First-principles data

At the r2SCAN level, In2 O4 Pb1 [Fd-3m, #227] shows a net moment of 0.00 μB per atom.

At the r2SCAN level, the (001) surface of Ba1 Be2 N2 [I4/mcm, #140] shows a surface energy of 0.84 J/m².

According to r2SCAN, Ca2 Pd2 Sb1 [Fdd2, #43] has a density of 5.97 g/cm³, an energy above competing phases of 71 meV/atom, a cohesive energy of 3.86 eV/atom and a states at Fermi level of 0.58 per eV per atom.

At the r2SCAN level, Al1 Co2 P1 [P4/mmm, #123] shows an energy of formation of -0.30 eV per atom.